We ran DFT (LDA) on Ba2BiTaO6 in P4/mmm (at 6 GPa) and found that its mean density of states in a window of roughly ±0.2 eV centred on E_F is 0.092 states/eV per atom.
When PtCo3GeSi3 in Pm is calculated with DFT-r2SCAN (remark: doubtful), the mean density of states in a window of roughly ±0.2 eV centred on E_F is 0.289 states/eV per atom.
We ran DFT-PBEsol on Fe2CoPd in P4/mmm (-1.5% biaxial strain in the (001) plane, other dimensions held) and found that its mean density of states in a window of roughly ±0.2 eV centred on E_F is 0.773 states/eV per atom, its mean Fermi speed is 3.298 10⁵ m/s, its spin polarisation near the Fermi level is -58.56 %, its largest local magnetic moment (spin contribution) is 2.752 μB, its energy difference ΔE with respect to the unstrained lattice is 8.619 meV per atom and its average of the two in-plane principal stresses (tension taken as positive) is -6.948 GPa.
When Ti2NbPt in Fm-3m is calculated with DFT-r2SCAN, the mean density of states in a window of roughly ±0.2 eV centred on E_F is 1.020 states/eV per atom, the mean Fermi speed is 2.825 10⁵ m/s, the isotropic shear modulus μ (Hill approximation) is 65.38 GPa, the Hill-averaged Young's modulus is 175.1 GPa, the C11 is 297.5 GPa and the C12 is 123.8 GPa.
We ran SCAN on Hf2Ag in I4/mmm (at 1.5 GPa) and found that its mean density of states in a window of roughly ±0.2 eV centred on E_F is 0.367 states/eV per atom and its mean Fermi speed is 5.064 10⁵ m/s.
When AlTaSe4 in P-6m2 is calculated with r2SCAN+D3(BJ), the mean density of states in a window of roughly ±0.2 eV centred on E_F is 0.973 states/eV per atom.
When ordered TiNiGe0.5Si1.5 in Pm (+3% biaxial strain parallel to (001)) is calculated with DFT (LDA), the mean density of states in a window of roughly ±0.2 eV centred on E_F is 0.618 states/eV per atom, the energy difference ΔE with respect to the unstrained lattice is 15.33 meV per atom and the average of the two in-plane principal stresses (tension taken as positive) is 5.810 GPa.
We ran DFT-r2SCAN on InAlAsBi in P3m1 (on the lattice of InAlAsSb) and found that its mean density of states in a window of roughly ±0.2 eV centred on E_F is 0.077 states/eV per atom.
When MoFe2Al in Fm-3m is calculated with DFT-PBEsol, the mean density of states in a window of roughly ±0.2 eV centred on E_F is 0.877 states/eV per atom, the mean Fermi speed is 1.876 10⁵ m/s, the spin polarisation near the Fermi level is 82.98 % and the largest local magnetic moment (spin contribution) is 0.457 μB.
When InTi3N4 in Pm-3m is calculated with DFT-PBE, the mean density of states in a window of roughly ±0.2 eV centred on E_F is 0.496 states/eV per atom, the isotropic shear modulus μ (Hill approximation) is 129.0 GPa, the Hill-averaged Young's modulus is 327.5 GPa, the C11 is 403.0 GPa, the C12 is 153.9 GPa and the C44 is 132.1 GPa.
When alpha′-CoFe is calculated with DFT-r2SCAN, the mean density of states in a window of roughly ±0.2 eV centred on E_F is 0.319 states/eV per atom, the mean Fermi speed is 7.026 10⁵ m/s, the spin polarisation near the Fermi level is -18.74 % and the largest local magnetic moment (spin contribution) is 3.079 μB. Experiment gives it an ordered moment of 2.9 μB (for Fe).
We ran WC on VRuLa2O6 in P4/mmm (remark: doubtful) and found that its mean density of states in a window of roughly ±0.2 eV centred on E_F is 0.489 states/eV per atom and its largest local magnetic moment (spin contribution) is 1.253 μB.
When NbTaCN in Pm (under uniaxial strain of +3% in the [100] direction, other dimensions fixed) is calculated with DFT (LDA), the mean density of states in a window of roughly ±0.2 eV centred on E_F is 0.575 states/eV per atom.
We ran DFT-PBE on TiGeSi in F222 (+1.5% uniaxial strain along [100]) and found that its mean density of states in a window of roughly ±0.2 eV centred on E_F is 0.356 states/eV per atom.
We ran DFT-PBE on SnZr4Hf3 in Pmm2 (uniaxial [001] strain of +3%) and found that its mean density of states in a window of roughly ±0.2 eV centred on E_F is 0.988 states/eV per atom, its energy difference ΔE with respect to the unstrained lattice is 6.872 meV per atom and its uniaxial stress σ (positive in tension) is 3.113 GPa.
When AgIn2Au3 in C2/m is calculated with WC, the mean density of states in a window of roughly ±0.2 eV centred on E_F is 0.284 states/eV per atom.